Calculated properties

According to r²SCAN, CaCuO3 in Pm-3m has a root mean square Fermi velocity of 4.42 10⁵ m/s.
At the r²SCAN level, Y2Ni2Al in Immm shows a root mean square Fermi velocity of 4.29 10⁵ m/s.
According to r²SCAN, tetragonal Ni₂Si₂Sr in I4/mmm has a root mean square Fermi velocity of 5.64 10⁵ m/s.
According to r²SCAN, tetragonal In₃Y₅ in I4/mcm has a root mean square Fermi velocity of 2.94 10⁵ m/s.
According to r²SCAN, hexagonal B₂Co₃Zr in P6/mmm has a root mean square Fermi velocity of 3.93 10⁵ m/s and a majority-spin plasma frequency squared minus minority-spin plasma frequency squared of 0.0 eV².
At the r²SCAN level, cubic BaPtSi in P2₁3 shows a root mean square Fermi velocity of 5.33 10⁵ m/s.
At the r²SCAN level, Mn2RuRh in Fm-3m shows a root mean square Fermi velocity of 3.53 10⁵ m/s.
At the r²SCAN level, LiZr3Fe8 in P-4m2 shows a root mean square Fermi velocity of 2.83 10⁵ m/s and a majority-spin plasma frequency squared minus minority-spin plasma frequency squared of 4.1 eV².
According to r²SCAN, hexagonal Hf₆NiSb₂ in P6̄2m has a root mean square Fermi velocity of 3.95 10⁵ m/s.
According to r²SCAN, GaNTi₂ MAX phase has a root mean square Fermi velocity of 4.21 10⁵ m/s and an intermediate plasma frequency ωp normalized to the smallest ωp of 1.0.
At the r²SCAN level, hexagonal Bi₂S₆Ta₃ in P6̄2m shows a root mean square Fermi velocity of 4.33 10⁵ m/s and an intermediate plasma frequency ωp normalized to the smallest ωp of 1.0.
At the r²SCAN level, RuGaAl in I4mm shows a root mean square Fermi velocity of 2.58 10⁵ m/s.
According to r²SCAN, CaCu4Ga in P-6m2 has a root mean square Fermi velocity of 8.43 10⁵ m/s.
According to r²SCAN, Fe3Pd in Fm-3m has a root mean square Fermi velocity of 5.52 10⁵ m/s and a majority-spin plasma frequency squared minus minority-spin plasma frequency squared of 29.6 eV².
At the r²SCAN level, hexagonal Ru₃Y₅ in P6₃/mcm shows a root mean square Fermi velocity of 3.12 10⁵ m/s.
According to r²SCAN, monoclinic SeTaTe in C2/m has a root mean square Fermi velocity of 3.50 10⁵ m/s and a r2SCAN mean in-plane plasma frequency ωp,∥ of 2.96 eV.